| Formula | System | Theory | Remark | Result |
|---|---|---|---|---|
| underdense amorphous InGaZnO₄ of density 4.75 g/cm³ | O atom (bonded to 1 In, 1 Ga and 1 Zn; 2.68 Å from the defect) at interstitial H (charge -1; as a hydroxyl; nearest metals Ga at 2.4 Å, Zn at 2.6 Å, In at 2.6 Å, Ga at 3.0 Å and Ga at 3.1 Å) | r2SCAN meta-GGA | not checked against measurements; a learned potential made the glass; metals trap two of the electrons, and in HSE06 such forms are almost never as stable as charge +1; includes a lasting rearrangement of the glass; without the cell's charged background, about 0.2 eV higher per unit of positive charge; with the core hole its sign may differ | ΔEB(O 1s, initial state) with respect to the pristine-film O average -0.47 eV; O 1s binding energy shift without final-state effects, relative to the same atom in the absence of the defect 0.14 eV |
| a-InGaZnO (In:Ga:Zn = 5:1:6) | O atom (bonded to 2 In and 1 Ga; 3.42 Å from the defect) at interstitial H (charge +1; as a hydroxyl; nearest metals Zn at 2.4 Å, Zn at 2.6 Å, In at 2.7 Å, In at 2.9 Å and Zn at 3.0 Å) | r2SCAN meta-GGA | not checked against measurements; a learned potential made the glass; without the cell's charged background, about 0.2 eV higher per unit of positive charge; with the core hole its sign may differ | ΔEB(O 1s, initial state) with respect to the pristine-film O average -0.04 eV; O 1s binding energy shift without final-state effects, relative to the same atom in the absence of the defect 0.31 eV |
| amorphous In-Zn-O with In:Zn = 1:2 | O atom (neighbours Zn at 1.95 Å (which has 4 O), Zn at 2.12 Å (5 O), In at 2.16 Å (5 O), In at 2.17 Å (5 O); 3.87 Å from the defect) at interstitial H (charge -1; as H on metal; nearest metals Zn at 1.6 Å, In at 2.0 Å, Zn at 2.3 Å, Zn at 2.8 Å and In at 3.3 Å) | r2SCAN meta-GGA | not checked against measurements; a learned potential made the glass; usually not the lowest form at this charge; without the cell's charged background, about 0.2 eV higher per unit of positive charge; with the core hole its sign may differ | ΔEB(O 1s, initial state) with respect to the pristine-film O average -0.23 eV; O 1s binding energy shift without final-state effects, relative to the same atom in the absence of the defect -0.59 eV |
| amorphous Ga-Zn-O with Ga:Zn = 2:1 | O atom (neighbours Ga at 1.81 Å (which has 4 O), Ga at 1.84 Å (4 O), Ga at 1.90 Å (5 O)), defect-free, quenched sample 1 | r2SCAN meta-GGA | not checked against measurements; a learned potential made the glass | ΔEB(O 1s, initial state) with respect to the pristine-film O average 0.10 eV |
| amorphous In-Ga-Zn oxide (In:Ga:Zn = 4:2:3) | O atom (bonded to 1 In and 2 Zn; 3.31 Å from the defect) at an O vacancy holding one H (charge -1; as H on metal; the missing O was bonded to 2 In and 2 Zn; nearest metals Zn at 1.8 Å, Zn at 1.9 Å, In at 2.1 Å, In at 2.5 Å and Zn at 3.6 Å) | r2SCAN meta-GGA | not checked against measurements; a learned potential made the glass; it may ionize in a larger cell; metals trap two of the electrons, and in HSE06 such forms are almost never as stable as charge +1; without the cell's charged background, about 0.2 eV higher per unit of positive charge; with the core hole its sign may differ | ΔEB(O 1s, initial state) with respect to the pristine-film O average -0.62 eV; O 1s binding energy shift without final-state effects, relative to the same atom in the absence of the defect -0.18 eV |
| amorphous In-Ga-O with In:Ga = 3:1 | O atom (bonded to 4 In; 3.75 Å from the defect) at an O vacancy holding two H (charge 0; as two H on metals; the missing O was bonded to 1 In and 2 Ga; nearest metals Ga at 1.8 Å, In at 2.2 Å, Ga at 2.5 Å, Ga at 2.9 Å and Ga at 3.5 Å) | r2SCAN meta-GGA | not checked against measurements; a learned potential made the glass; with the core hole its sign may differ | ΔEB(O 1s, initial state) with respect to the pristine-film O average -0.21 eV; O 1s binding energy shift without final-state effects, relative to the same atom in the absence of the defect 0.07 eV |
| a-InGaZnO (In:Ga:Zn = 5:1:3) | O atom (bonded to 2 In, 1 Ga and 1 Zn; 2.54 Å from the defect) at interstitial H (charge -1; as H on metal; nearest metals In at 1.8 Å, Ga at 2.0 Å, Ga at 2.6 Å, Zn at 2.8 Å and In at 3.4 Å) | r2SCAN meta-GGA | not checked against measurements; a learned potential made the glass; usually not the lowest form at this charge; without the cell's charged background, about 0.2 eV higher per unit of positive charge; with the core hole its sign may differ | ΔEB(O 1s, initial state) with respect to the pristine-film O average -0.13 eV; O 1s binding energy shift without final-state effects, relative to the same atom in the absence of the defect -0.11 eV |
| a-InGaZnO (In:Ga:Zn = 10:1:1) | O atom (bonded to 4 In; 3.02 Å from the defect) at an O vacancy (charge +2; the missing O was bonded to 4 In; nearest metals In at 2.3 Å, In at 2.4 Å, In at 2.4 Å, In at 2.8 Å and In at 3.4 Å) | r2SCAN meta-GGA | not checked against measurements; a learned potential made the glass; without the cell's charged background, about 0.2 eV higher per unit of positive charge; with the core hole its sign may differ | ΔEB(O 1s, initial state) with respect to the pristine-film O average 0.51 eV; O 1s binding energy shift without final-state effects, relative to the same atom in the absence of the defect 0.32 eV |
| amorphous In-Zn oxide (In:Zn = 1:3) | O atom (bonded to 1 In and 3 Zn; 3.15 Å from the defect) at interstitial H (charge +1; as a hydroxyl; nearest metals Zn at 2.4 Å, Zn at 2.5 Å, Zn at 2.5 Å, Zn at 2.5 Å and In at 2.6 Å) | r2SCAN meta-GGA | not checked against measurements; a learned potential made the glass; without the cell's charged background, about 0.2 eV higher per unit of positive charge; with the core hole its sign may differ | ΔEB(O 1s, initial state) with respect to the pristine-film O average 0.72 eV; O 1s binding energy shift without final-state effects, relative to the same atom in the absence of the defect 0.24 eV |
| amorphous In-Ga-O with In:Ga = 1:1 | O atom (bonded to 1 In and 2 Ga; 3.04 Å from the defect) at an O vacancy (charge 0; the missing O was bonded to 1 In and 2 Ga; nearest metals Ga at 1.6 Å, In at 1.6 Å, Ga at 2.7 Å, Ga at 3.0 Å and In at 3.2 Å) | r2SCAN meta-GGA | not checked against measurements; a learned potential made the glass; with the core hole its sign may differ | ΔEB(O 1s, initial state) with respect to the pristine-film O average 0.12 eV; O 1s binding energy shift without final-state effects, relative to the same atom in the absence of the defect -0.04 eV |
| amorphous-phase Ga₂O₃ | O atom (neighbours Ga at 1.92 Å (which has 5 O), Ga at 1.94 Å (6 O), Ga at 1.96 Å (5 O); 3.09 Å from the defect) at an O vacancy holding one H (charge +1; as H on metal; the missing O was bonded to 3 Ga; nearest metals Ga at 1.7 Å, Ga at 1.8 Å, Ga at 2.4 Å, Ga at 3.0 Å and Ga at 3.1 Å) | r2SCAN meta-GGA | not checked against measurements; a learned potential made the glass; includes a lasting rearrangement of the glass; without the cell's charged background, about 0.2 eV higher per unit of positive charge; with the core hole its sign may differ | ΔEB(O 1s, initial state) with respect to the pristine-film O average -0.89 eV; O 1s binding energy shift without final-state effects, relative to the same atom in the absence of the defect -1.02 eV |
| a-InGaZnO (In:Ga:Zn = 1:3:6) | O atom (bonded to 1 Ga and 2 Zn; to 1 Ga and 3 Zn without the defect; 2.86 Å from the defect) at an O vacancy holding one H (charge -1; as H on metal; the missing O was bonded to 2 Ga and 2 Zn; nearest metals Ga at 1.3 Å, Zn at 1.8 Å, Zn at 2.0 Å, Zn at 3.1 Å and Ga at 3.6 Å) | r2SCAN meta-GGA | not checked against measurements; a learned potential made the glass; metals trap two of the electrons, and in HSE06 such forms are almost never as stable as charge +1; includes a lasting rearrangement of the glass; without the cell's charged background, about 0.2 eV higher per unit of positive charge; with the core hole its sign may differ | ΔEB(O 1s, initial state) with respect to the pristine-film O average -0.83 eV; O 1s binding energy shift without final-state effects, relative to the same atom in the absence of the defect -0.34 eV |